Compound, Space group, Case, Theory, Remark, Result
AlLa2KSe5, I4/mcm, -, r2SCANh, -, calculated energy band gap 1.6 eV
Sn2Zn3Rb2S8, C2, -, DFT-HSE06, -, calculated energy band gap 2.6 eV
Pt18Co6BP3, P4/mmm, -, DFT-r2SCAN, -, cell volume per atom 14 Å^3/atom
SnCu2K2O4, C2/c, -, DFT-r2SCAN, -, cell volume per atom 20 Å^3/atom
Na3SbO, Cmc21, -, r2SCAN+rVV10, -, net magnetic moment μ 0.0 Bohr magnetons per atom
InBe2HgCuTe5, P1, -, DFT-r2SCAN, -, bulk modulus B 50 GPa
Be3TeSe2, P3m1, lithium-on-beryllium substitution (Li_Be), "the study of a defect (r2SCAN+rVV10, against HSE06's band edges)", -, ΔH_f of the defect at E_F = E_VBM + E_g/2 in its most favorable growth limit -0.30 eV
MoCu2Te4, I-42m, -, r2SCANh, -, formation energy from the elements -0.2 eV per atom
Ga5Ru2Ba, C2/m, -, DFT-r2SCAN, -, cell volume per atom 21 Å^3/atom
VLi3O4, Pmn21, -, DFT-r2SCAN, -, E_ST(h⁺) 0.62 eV; self-trapped hole level depth 1.79 eV
WNbInO6, Ima2, -, r2SCAN+U, -, cell volume per atom 16 Å^3/atom
Ag10Si4O13, P-1, -, "PET-MAD corrected by r2SCAN, by classical dynamics", an upper limit, "log D_tr (or upper bound) for Ag in the ideal lattice at T = 600 K -8.09 log₁₀ of cm²/s; log10 partial ionic conductivity of silver at 600 K with no defects introduced (DFT-corrected force-field MD, value or upper bound) -2.69 S/cm"
BeNiTi47Ge47, Pm, -, DFT-r2SCAN, -, calculated energy band gap 0.0 eV
Rh3La2Si, R-3m, -, DFT-r2SCAN, -, formation energy from the elements -0.9 eV per atom
KGd2Ru8Si4As4, P4/mmm, -, DFT-r2SCAN, the magnetic order is undecided, largest atomic magnetic moment 7.06 μB; saturation magnetization 0.00 T; magnitude of the spin polarization at the Fermi level 0.00 %; energy change from FM to the most stable non-FM ordering -1.5 meV per magnetic atom
Fe4PaB, P6/mmm, -, DFT-r2SCAN, -, bulk modulus B 166 GPa